Computed values

Within DFT-r2SCAN, Ca₇Ge₂NbN₉ (space group #11) is found to have an avg. Bader vol. (Ca) of 12.6 Å3, an avg. Bader vol. (Ge) of 9.1 Å3, an avg. Bader vol. (Nb) of 11.9 Å3 and an avg. Bader vol. (N) of 17.6 Å3.
SmCoSi (space group #129) was studied in DFT-r2SCAN, where its avg. Bader vol. (Sm) equals 20.7 Å3, its avg. Bader vol. (Co) equals 13.5 Å3 and its avg. Bader vol. (Si) equals 20.8 Å3.
LaZn₂Ga₅ (space group #71) was studied in DFT-r2SCAN, where its avg. Bader vol. (La) equals 24.0 Å3, its avg. Bader vol. (Zn) equals 16.6 Å3 and its avg. Bader vol. (Ga) equals 19.0 Å3.
LaMg₆Ge₂ (space group #123) was studied in DFT-r2SCAN, where its avg. Bader vol. (La) equals 24.9 Å3, its avg. Bader vol. (Mg) equals 16.8 Å3 and its avg. Bader vol. (Ge) equals 38.1 Å3.